r2SCAN gives Mg2InSn (P4/mmm) an imaginary dielectric function ε2 (interband only) at 0.5 eV of 22, an imaginary dielectric function ε2 (interband only) at 0.75 eV of 16, an imaginary dielectric function ε2 (interband only) at 1 eV of 50, an imaginary dielectric function ε2 (interband only) at 1.25 eV of 20, an imaginary dielectric function ε2 (interband only) at 1.5 eV of 13 and an imaginary dielectric function ε2 (interband only) at 2 eV of 23.

r2SCAN predicts that LaBeH5 (Imm2) has an imaginary dielectric function ε2 (interband only) at 3 eV of 2.7 and an imaginary dielectric function ε2 (interband only) at 5 eV of 7.3.